Simulation summary

vdW-DF3-opt2 gives Ti7Rh (Immm) a density of states within about 0.2 eV of the Fermi level of 1.408 states/eV per atom. EV93 predicts that a (100)-cut slab of IrNi₃B₂ (roughly 11 Å in thickness, a {111} face of the cubic parent, outermost iridium substituted with cobalt) has a magnetic moment of 0.11 μB/atom. SCAN+rVV10 predicts that the In₂GaP₂As(010) surface (Cm) (6.1 Å thick) has an electron affinity of 4.60 eV. r²SCAN predicts that zinc at the gallium position (Zn_Ga) (site 3 of 5) in InGa₅AlP₇ (Imm2) (substituted fraction x = 1/10) has a lattice constant a of 3.884 Å, a lattice constant b of 3.886 Å, a lattice constant c of 38.92 Å, a mean distance from the doped site to its 4 nearest neighbours of 2.356 Å and a change in volume per atom of -0.252 %. AM05 gives Br substituting for Se in a sheet of PtSSe (1 in 12) (remark: doubtful) a work function of 4.89 eV. LDA gives NaLiBe₂P₂ (P3̄m1) a calculated band gap of 1.41 eV. HSE predicts that UV₂ (Fd3̄m) has a density of states within about 0.4 eV of the Fermi level of 1.180 states/eV per atom. r²SCAN gives manganese at the scandium position (Mn_Sc) (site 2 of 2) in Ba₃Sc₄O₉ (R3̄m) (substituted fraction x = 1/12) a net spin moment of the cell of 4 μB and a largest spin moment on one atom of 3.437 μB.